Simulation summary

Within evGW0@PBEsol, the (001) facet of B1 KBr (13.1 Å film) (remark: doubtful) is found to have a share of 589 nm light that the free film absorbs of 0.000 % and a share of 193 nm light that the free film absorbs of 0.000 %.
The (001) facet of L-Mg2NF (5.0 Å film) was studied in HSE12s, where its share of 589 nm light that the free film absorbs equals 0.000 % and its share of 193 nm light that the free film absorbs equals 3.805 %.
Within r²SCAN+rVV10, the (100) facet of CsH2I in Pmmn, no. 59 (10.8 Å film) is found to have a share of 589 nm light that the free film absorbs of 0.000 % and a share of 193 nm light that the free film absorbs of 11.82 %.
Within GGA-PBEsol, the (100) facet of Ga3NP2 in I-4m2, no. 119 (7.3 Å film) is found to have a share of 589 nm light that the free film absorbs of 2.601 % and a share of 193 nm light that the free film absorbs of 15.39 %.
An atomically thin sheet of HgPH3 in P21/m, no. 11 (1 layer) was studied in HISS+SOC, where its share of 589 nm light that the free film absorbs equals 0.000 % and its share of 193 nm light that the free film absorbs equals 5.971 %.
A sheet of WMoSTe3 in P21/m (1 layer) was studied in HSEsol, where its share of 589 nm light that the free film absorbs equals 8.390 % and its share of 193 nm light that the free film absorbs equals 14.29 %.
An atomically thin sheet of SnPtS2Se2 in C2/m, no. 12 (2 layers) was studied in rev-vdW-DF2, where its share of 589 nm light that the free film absorbs equals 15.01 % and its share of 193 nm light that the free film absorbs equals 21.19 %.
Within SOGGA, the (001) facet of CdO in Fm-3m, no. 225 (11.8 Å film) is found to have a share of 589 nm light that the free film absorbs of 6.038 % and a share of 193 nm light that the free film absorbs of 17.05 %.